DFT results

DFT (r2SCAN) run on RbKAgF6 [Cm] finished: rms displacement at 298 K (Rb, a) = 0.127 Å, rms displacement at 298 K (Rb, b) = 0.125 Å, rms displacement at 298 K (Rb, c) = 0.132 Å, rms displacement at 298 K (K, a) = 0.155 Å, rms displacement at 298 K (K, b) = 0.153 Å, rms displacement at 298 K (K, c) = 0.167 Å
DFT (r2SCAN) run on rhombohedral HoOF finished: rms displacement at 298 K (Ho, c) = 0.062 Å, rms displacement at 298 K (Ho, perpendicular to c) = 0.061 Å, rms displacement at 298 K (O, c) = 0.073 Å, rms displacement at 298 K (O, perpendicular to c) = 0.071 Å, rms displacement at 298 K (F, c) = 0.083 Å, rms displacement at 298 K (F, perpendicular to c) = 0.087 Å
DFT (r2SCAN) run on V2Co2GaSb [I-42d] finished: rms displacement at 298 K (Sb, c) = 0.063 Å, rms displacement at 298 K (Sb, perpendicular to c) = 0.060 Å
r2SCAN+rVV10 run on MgAg₂P₂S₆ [C2/c, monoclinic] finished: rms displacement at 298 K (Ag, a) = 0.124 Å, rms displacement at 298 K (Ag, b) = 0.125 Å, rms displacement at 298 K (Ag, c) = 0.293 Å, rms displacement at 298 K (Mg, a) = 0.113 Å, rms displacement at 298 K (Mg, b) = 0.108 Å, rms displacement at 298 K (Mg, c) = 0.130 Å
DFT (r2SCAN) run on EuOF [R3̄m, rhombohedral] finished: rms displacement at 298 K (Eu, c) = 0.063 Å, rms displacement at 298 K (Eu, perpendicular to c) = 0.062 Å, rms displacement at 298 K (O, c) = 0.077 Å, rms displacement at 298 K (O, perpendicular to c) = 0.076 Å, rms displacement at 298 K (F, c) = 0.087 Å, rms displacement at 298 K (F, perpendicular to c) = 0.089 Å
r2SCAN+rVV10 run on Ba₂Se₃ [Cmc2₁, orthorhombic] finished: rms displacement at 298 K (Ba, a) = 0.119 Å, rms displacement at 298 K (Ba, b) = 0.163 Å, rms displacement at 298 K (Ba, c) = 0.125 Å, rms displacement at 298 K (Se, a) = 0.119 Å, rms displacement at 298 K (Se, b) = 0.181 Å, rms displacement at 298 K (Se, c) = 0.129 Å
DFT (r2SCAN) run on Cu2In2SeS3 [C2] finished: rms displacement at 298 K (Se, a) = 0.100 Å, rms displacement at 298 K (Se, b) = 0.097 Å, rms displacement at 298 K (Se, c) = 0.102 Å, rms displacement at 298 K (S, a) = 0.101 Å, rms displacement at 298 K (S, b) = 0.100 Å, rms displacement at 298 K (S, c) = 0.099 Å
DFT (r2SCAN) run on Sm2O2Te [I4/mmm] finished: rms displacement at 298 K (Sm, c) = 0.077 Å, rms displacement at 298 K (Sm, perpendicular to c) = 0.072 Å, rms displacement at 298 K (O, c) = 0.091 Å, rms displacement at 298 K (O, perpendicular to c) = 0.074 Å, rms displacement at 298 K (Te, c) = 0.094 Å, rms displacement at 298 K (Te, perpendicular to c) = 0.113 Å
DFT (r2SCAN) run on CoSr₂N₂ [I4/mmm, tetragonal] finished: rms displacement at 298 K (Sr, c) = 0.081 Å, rms displacement at 298 K (Sr, perpendicular to c) = 0.083 Å, rms displacement at 298 K (Co, c) = 0.073 Å, rms displacement at 298 K (Co, perpendicular to c) = 0.092 Å, rms displacement at 298 K (N, c) = 0.079 Å, rms displacement at 298 K (N, perpendicular to c) = 0.098 Å
r2SCAN+rVV10 run on ZnBa₂Se₃ [Pnma, orthorhombic] finished: rms displacement at 298 K (Se, a) = 0.103 Å, rms displacement at 298 K (Se, b) = 0.101 Å, rms displacement at 298 K (Se, c) = 0.101 Å
r2SCAN+rVV10 run on MnBi₆Se₁₀ [R3̄m, rhombohedral] finished: rms displacement at 298 K (Bi, c) = 0.135 Å, rms displacement at 298 K (Bi, perpendicular to c) = 0.103 Å, rms displacement at 298 K (Mn, c) = 0.129 Å, rms displacement at 298 K (Mn, perpendicular to c) = 0.112 Å, rms displacement at 298 K (Se, c) = 0.119 Å, rms displacement at 298 K (Se, perpendicular to c) = 0.100 Å
r2SCAN+U run on Cs2RbV3F12 [P-1] finished: rms displacement at 298 K (V, a) = 0.103 Å, rms displacement at 298 K (V, b) = 0.087 Å, rms displacement at 298 K (V, c) = 0.087 Å, rms displacement at 298 K (F, a) = 0.152 Å, rms displacement at 298 K (F, b) = 0.142 Å, rms displacement at 298 K (F, c) = 0.141 Å